We ran AM05 on cubic ZnLiGe (F$\bar{4}$3m, cubic) and found that its lowest zone-centre optic mode frequency (negative when imaginary) is 106.4 1/cm. We ran HISS+SOC on orthorhombic CdBeSe$_2$ (Pmn2$_1$, orthorhombic) and found that its lowest zone-centre optic mode frequency (negative when imaginary) is 45.32 1/cm. We ran MACE-MPA-0 (machine-learned potential) on cubic PdFe$_4$Hf (F$\bar{4}$3m, cubic) (under +4.5% shear between [110] and [001]) and found that its lowest zone-centre optic mode frequency (negative when imaginary) is 113.4 1/cm. We ran PBEsol on B1 lead monotelluride (+3.6% uniaxial deformation along [111], cell otherwise fixed) and found that its lowest zone-centre optic mode frequency (negative when imaginary) is 21.31 1/cm.